Computed values

At the r²SCAN+rVV10 with HSE06 band edges level, trigonal La2O2S(01-11) on cubic NaCl(100), fit 2 shows a valence band offset (La2O2S relative to NaCl) of 2.11 eV and a conduction band offset (La2O2S relative to NaCl) of -0.490 eV.